CoSi2 [Fm-3m], freestanding 1.23 nm (111) film, [1-21] transport at 300 K, 12 atomic layers, two Si-terminated surfaces with an as-cut outer Si–Co interlayer distance of 0.77 Å
functional: PBEsol on rescaled r2SCAN geometries
remark: not checked against measurements
ballistic conductance per unit width at E − E_F = -0.2 eV: 13.6 G₀/nm
ballistic conductance per unit width at E − E_F = -0.1 eV: 13.4 G₀/nm
ballistic conductance per unit width at E − E_F = +0.1 eV: 12.0 G₀/nm
ballistic conductance per unit width at E − E_F = +0.2 eV: 10.2 G₀/nm